1. Cd₃SSe₂(101̄0) surface (space group P6₃mc), 3.7 Å film: DFT-HSE06 calculated bandgap 2.64 eV
2. Ru₂MoNb₃, (010) thin film, about 13 Å thick ({110} on the underlying cubic axes): BLYP WF 3.74 eV
3. AlWO₄ (space group C2/m): DFT-HSE06 calculated largest gap near E_F 2.348 eV, calculated energy gap between occupied and unoccupied states 2.348 eV
4. CuLuBaS₃ (space group Cmcm): DFT-HSE06 calculated bandgap 2.03 eV
5. Fe₂YBSi (space group I4mm): MGGAC magnetic moment 0.84 Bohr magnetons per atom
6. Heusler AlPd₂Ti(110) surface (space group Fm3̄m), 10.9 Å film: EAM (force field) γ_surf 1.32 J/m^2
7. Ga₁₂PdY₄ (space group Im3̄m), scandium dopant on an yttrium site, 25% Sc: DFT (LDA) mean density of states in a window of roughly ±0.4 eV centred on E_F 0.259 states/eV per atom
8. SnPt₃(0001) surface (space group P6₃/mmc), 9.2 Å film: PET-MAD-S 1.6 (machine-learned potential) γ_surf 1.36 J/m^2
9. MgCa₂Te₃ (space group Immm): DFT-PBEsol photon energy at which the absorption coefficient reaches 10 μm⁻¹ 2.773 eV, R at 589 nm 29.10 %, optical constant n at 589 nm 3.340, optical extinction coefficient at a wavelength of 589 nm 0.089, optical constant n at 193 nm 1.252, optical extinction coefficient at a wavelength of 193 nm 2.261
10. Cu₃Ni₂Ru₂(112̄0) surface (space group R3m), 3.9 Å film: DFT-PBEsol (remark: doubtful) magnetic moment 0.22 Bohr magnetons per atom
11. Al₂BP₃ (space group Cm), neutral vacancy on the boron sublattice (site 2 of 2), 72-atom cell: DFT-PBEsol (remark: doubtful) total spin moment m_s of the cell 0.233 μB, maximum local spin moment 0.039 μB
12. Sn₄PdRhCa₂ (space group Amm2), neutral calcium on the rhodium site, 32-atom cell, from the pure elements: MS-PBEl (remark: doubtful: it includes the strain energy of another functional's geometry) ΔE_f 2.64 eV
13. Al₆Cu₂CoIr (space group P3m1), manganese dopant on an iridium site, 1 in 4: DFT-HSE06 energy of substitution 4.88 eV
14. In3Al5P8 (space group R3m): DFT-r2SCAN lattice parameter a 3.984 angstrom, lattice parameter c 78.23 angstrom
15. Hf₂ScB₆ (space group P3̄1m), neutral scandium on the hafnium site, 27-atom cell: DFT-r2SCAN average nearest-neighbor outward relaxation at the defect site 0.001 angstrom, maximum displacement of a host atom from its unrelaxed position 0.008 angstrom
16. AgSbSe (space group Pnma): DFT-r2SCAN volume per atom 29.5 Å³ per atom